bare monoclinic HfO2(-111), ordered monolayer of the thiol C6HF5S (R-SH → RS* + H*, R = pentafluorophenyl, H* on a surface anion) / optB88-vdW on rev-vdW-DF2 geometries (remark: not checked against measurements; a small difference, which magnifies errors) / reaction energy per added molecule (on going from 2.29 to 3.44 per nm², negative if favourable): -0.9 eV
gas-phase reaction In(OtBu)3 + H2S → In(OtBu)2(SH) + tBuOH / transition-state theory on PBE0-D3(BJ) (remark: not checked against measurements; the reactants first form a complex; the barrier from the reactants' complex may be much higher; at the collision or kT/h limit) / log10 of the rate per molecule in s⁻¹ under 100 Pa of the co-reactant (200 °C): 6.8